Computed values

Compound, Space group, Method, Result
Hf2GaSb3, P-4m2, DFT (PBEsol), ρ(300 K) 26.8 μΩ cm
cesium lead trifluoride (CsPbF3), Pnma, DFT (r2SCAN), net magnetization 0.00 μ_B/atom
Ga4GeSiTe2, P-42c, DFT (r2SCAN), atomic volume 26.1 Å^3/atom
sodium thioantimonate(III) (Na3SbS3), R3m, DD-r2SCANH with spin-orbit coupling, calculated energy gap 4.42 eV